| crystal | system | functional | remark | result |
|---|---|---|---|---|
| Li and Ti co-doped wurtzite AlN (2.08% and 4.17% of cation sites, respectively) | unstressed, one Al<sub>45</sub>Ti<sub>2</sub>LiN<sub>48</sub> SQS, +P to −P along the lowest unconstrained path located, 48 f.u. switched | r²SCAN | not checked against measurements | activation barrier for ferroelectric switching 80.1 meV per formula unit |
| charge-compensated La/Ce co-doped polar orthorhombic Hf<sub>0.5</sub>Zr<sub>0.5</sub>O<sub>2</sub> (Pca2_1) with La on 6.25% and Ce on 3.12% of cation sites and vacancies on 1.56% of O sites | stress-free, single Zr<sub>15</sub>Hf<sub>14</sub>La<sub>2</sub>CeO<sub>63</sub> special quasirandom structure, collective polarization reversal through the nonpolar tetragonal intermediate | HSE06 on r2SCAN+rVV10 geometries | not checked against measurements; the tetragonal structure is distorted | activation barrier for ferroelectric switching 45.8 meV per formula unit |
| orthorhombic (oIII, Pca2_1) Hf<sub>0.75</sub>Zr<sub>0.25</sub>O<sub>2</sub> with 6.25% of its oxygen sites left vacant without charge compensation | zero stress, one Hf<sub>24</sub>Zr<sub>8</sub>O<sub>60</sub> SQS supercell, coherent switching, oxygen moving across the cation planes, Pbcm pathway | HSE06 on r2SCAN+rVV10 geometries | not checked against measurements | activation barrier for ferroelectric switching 154.2 meV per formula unit |
| polar orthorhombic (Pca21) Hf0.5Zr0.5O2 with Be on 3.12% of the cation sites and compensating vacancies on 1.56% of the O sites | (001) film at -2% biaxial strain, one quasi-random Zr16Hf15BeO63 cell, uniform polarization reversal with the polar and spacer layers swapping roles | r²SCAN | not checked against measurements | activation barrier for ferroelectric switching 58.3 meV per formula unit; energy of the polarization-reversed state with respect to the starting state, for a fixed dopant arrangement 13.1 meV per formula unit; P<sub>sp</sub> (half the switching charge along c) 52.0 μC/cm² |
| Si-doped wurtzite Al<sub>0.75</sub>Sc<sub>0.25</sub>N with Si on 6.25% of cation sites and charge-compensating vacancies on 2.08% of cation sites | (0001) film, in-plane biaxial strain +1%, a single quasi-random Al<sub>32</sub>Sc<sub>12</sub>Si<sub>3</sub>N<sub>48</sub> configuration, best (lowest) unconstrained path found for reversing P in 48 f.u. | r²SCAN | not checked against measurements | activation barrier for ferroelectric switching 61.9 meV per formula unit |
| Zn and Si co-doped wurtzite AlN (16.7% and 16.7% of cation sites, respectively) | (0001) film with ε<sub>xx</sub> = ε<sub>yy</sub> = -1% in the film plane, one Al<sub>32</sub>Zn<sub>8</sub>Si<sub>8</sub>N<sub>48</sub> SQS supercell, all dipoles reversed together via the layered hexagonal structure | PBEsol | not checked against measurements | activation barrier for ferroelectric switching 536.1 meV per formula unit; energy of the polarization-reversed state with respect to the starting state, for a fixed dopant arrangement 0.3 meV per formula unit; P<sub>sp</sub> (half the switching charge along c) 142.0 μC/cm² |
| Ge-doped polar orthorhombic Hf<sub>0.25</sub>Zr<sub>0.75</sub>O<sub>2</sub> (Pca2₁) with Ge on 3.12% of cation sites | zero stress, one Zr<sub>24</sub>Hf<sub>7</sub>GeO<sub>64</sub> SQS supercell, coherent switching, oxygen moving across the cation planes, Pbcm pathway | r²SCAN | not checked against measurements | activation barrier for ferroelectric switching 157.5 meV per formula unit; energy of the polarization-reversed state with respect to the starting state, for a fixed dopant arrangement -0.2 meV per formula unit; P<sub>sp</sub> (half the switching charge along c) 73.1 μC/cm² |
| wurtzite ZnO doped with 25% Ca on the cation sites | (0001) film with ε<sub>xx</sub> = ε<sub>yy</sub> = -2% in the film plane, one Zn<sub>36</sub>Ca<sub>12</sub>O<sub>48</sub> SQS supercell, all dipoles reversed together via the layered hexagonal structure | r2SCAN+rVV10 | not checked against measurements | activation barrier for ferroelectric switching 177.3 meV per formula unit; energy of the polarization-reversed state with respect to the starting state, for a fixed dopant arrangement 5.8 meV per formula unit; P<sub>sp</sub> (half the switching charge along c) 80.5 μC/cm² |
| Hf<sub>0.5</sub>Zr<sub>0.5</sub>O<sub>2</sub> in the polar orthorhombic Pca2_1 structure with Mg replacing 3.12% of the cations and O vacancies on 1.56% (compensating) and 1.56% (uncompensated) of the O sites | zero external stress, one special quasi-random Zr<sub>16</sub>Hf<sub>15</sub>MgO<sub>62</sub> cell, domain-wall-free switching with interchange of the spacer and polar layers | r2SCAN+rVV10 | not checked against measurements | activation barrier for ferroelectric switching 54.3 meV per formula unit; energy of the polarization-reversed state with respect to the starting state, for a fixed dopant arrangement 22.2 meV per formula unit; P<sub>sp</sub> (half the switching charge along c) 49.4 μC/cm² |
| polar orthorhombic (Pca21) Hf0.5Zr0.5O2 with Se on 1.56% of the anion sites | stress-free, one quasi-random Hf16Zr16O63Se cell, uniform polarization reversal with the polar and spacer layers swapping roles | r²SCAN | not checked against measurements; another path to the same state is lower | activation barrier for ferroelectric switching 59.3 meV per formula unit |
| polar orthorhombic (Pca21) ZrO<sub>2</sub> with Se on 6.25% of the anion sites | zero stress, Zr<sub>32</sub>O<sub>60</sub>Se<sub>4</sub> supercell, homogeneous switching via Pbcm with O atoms crossing the cation planes | HSE06 on r2SCAN+rVV10 geometries | not checked against measurements | activation barrier for ferroelectric switching 82.3 meV per formula unit |
| Ti-doped polar orthorhombic Hf<sub>0.5</sub>Zr<sub>0.5</sub>O<sub>2</sub> (Pca2₁) with Ti on 12.5% of cation sites | uniform cation-plane-crossing switching path through Pbcm (oxygen crosses), (001) film, ε<sub>biax</sub> = 0%, one quasirandom Hf<sub>14</sub>Zr<sub>14</sub>Ti<sub>4</sub>O<sub>64</sub> cell | HSE06 on r2SCAN+rVV10 geometries | not checked against measurements | activation barrier for ferroelectric switching 151.7 meV per formula unit |
| wurtzite AlN with Ga on 12.5% of the cation sites and Y on 12.5% of the cation sites | stress-free, one quasi-random Al36Ga6Y6N48 cell, lowest unconstrained path found for polarization reversal in 48 formula units | LDA | not checked against measurements | activation barrier for ferroelectric switching 74.1 meV per formula unit |
| polar orthorhombic (Pca21) ZrO<sub>2</sub> with Ge on 6.25% of the cation sites and Sn on 6.25% of the cation sites | unstressed, one Zr<sub>28</sub>Ge<sub>2</sub>Sn<sub>2</sub>O<sub>64</sub> SQS, +P to −P along the lowest unconstrained path located, 32 f.u. switched | PBEsol | not checked against measurements; the path passes a structure below both polar states | activation barrier for ferroelectric switching 3.4 meV per formula unit |
| wurtzite Al<sub>0.75</sub>Sc<sub>0.25</sub>N with substitutional Ca (4.17% of cations) and substitutional O (4.17% of anions) | zero external stress, single Al<sub>34</sub>Sc<sub>12</sub>Ca<sub>2</sub>N<sub>46</sub>O<sub>2</sub> SQS cell, concerted ferroelectric switching via layered hexagonal geometry | LDA | not checked against measurements | activation barrier for ferroelectric switching 83.9 meV per formula unit; energy of the polarization-reversed state with respect to the starting state, for a fixed dopant arrangement 11.9 meV per formula unit; P<sub>sp</sub> (half the switching charge along c) 110.1 μC/cm² |
| Ti-doped polar orthorhombic HfO<sub>2</sub> (Pca2₁) with Ti on 6.25% of cation sites | uniform cation-plane-crossing switching path through Pbcm (oxygen crosses), (001) film, ε<sub>biax</sub> = 0%, one quasirandom Hf<sub>30</sub>Ti<sub>2</sub>O<sub>64</sub> cell | PBEsol | not checked against measurements | activation barrier for ferroelectric switching 156.3 meV per formula unit; energy of the polarization-reversed state with respect to the starting state, for a fixed dopant arrangement 0.1 meV per formula unit; P<sub>sp</sub> (half the switching charge along c) 68.4 μC/cm² |
| polar Pca2₁ HfO<sub>2</sub> with anion-site N at 3.12% and charge-compensating O vacancies at 1.56% of the O sites | (111) orientation, -2% equibiaxial strain, Hf<sub>32</sub>O<sub>61</sub>N<sub>2</sub> simulation cell, homogeneous P reversal via polar/spacer layer role exchange | r2SCAN+rVV10 | not checked against measurements | activation barrier for ferroelectric switching 75.3 meV per formula unit; energy of the polarization-reversed state with respect to the starting state, for a fixed dopant arrangement 39.0 meV per formula unit; P<sub>sp</sub> (half the switching charge along c) 55.3 μC/cm²; out-of-plane spontaneous polarisation 33.0 μC/cm² |
| polar orthorhombic (Pca21) ZrO2 with La on 6.25% of the cation sites and F on 3.12% of the anion sites | stress-free, one quasi-random Zr30La2O62F2 cell, uniform polarization reversal with oxygen crossing the cation planes, through Pbcm | r²SCAN | not checked against measurements | activation barrier for ferroelectric switching 144.3 meV per formula unit; energy of the polarization-reversed state with respect to the starting state, for a fixed dopant arrangement 5.6 meV per formula unit; P<sub>sp</sub> (half the switching charge along c) 67.8 μC/cm² |
| wurtzite GaN with Fe on 4.17% of the cation sites | stress-free, one quasi-random Ga46Fe2N48 cell, lowest unconstrained path found for polarization reversal in 48 formula units | PBEsol | not checked against measurements | activation barrier for ferroelectric switching 115.5 meV per formula unit |
| HfO<sub>2</sub>:Gd (Pca2₁, 12.5% cation-site substitution, 3.12% of O sites vacant for charge balance) | film orientation (111), biaxial strain 0%, one Hf<sub>28</sub>Gd<sub>4</sub>O<sub>62</sub> SQS, switching path: uniform, via tetragonal | r2SCAN+rVV10 | not checked against measurements; the tetragonal structure is distorted | activation barrier for ferroelectric switching 45.1 meV per formula unit; energy of the polarization-reversed state with respect to the starting state, for a fixed dopant arrangement 40.8 meV per formula unit; P<sub>sp</sub> (half the switching charge along c) 37.1 μC/cm²; out-of-plane spontaneous polarisation 21.6 μC/cm² |
| orthorhombic (oIII, Pca2_1) ZrO<sub>2</sub> with 3.12% of its oxygen sites left vacant without charge compensation | (111) orientation, +2% equibiaxial strain, Zr<sub>32</sub>O<sub>62</sub> simulation cell, homogeneous P reversal via Pbcm, O traversing the metal-ion planes | LDA | not checked against measurements | activation barrier for ferroelectric switching 136.6 meV per formula unit; energy of the polarization-reversed state with respect to the starting state, for a fixed dopant arrangement 4.9 meV per formula unit; P<sub>sp</sub> (half the switching charge along c) 67.3 μC/cm² |